| compound | symmetry | theory | remark | energy of formation [eV per atom] |
|---|---|---|---|---|
| Sc4WRu5 | P4/mmm | r²SCAN | - | -0.50 |
| ordered Zn0.25Cd0.75GeN2 | P1 | vdW-DF-C09 | doubtful: it includes the strain energy of another functional's geometry | -0.33 |
| ordered TaSe0.75S1.25 | Cm | PET-MAD-S 1.6 (machine-learned potential) | doubtful: it includes the strain energy of another functional's geometry | -1.09 |
| AgMnSe2 | P-3m1 | r2SCAN+rVV10 | - | -0.53 |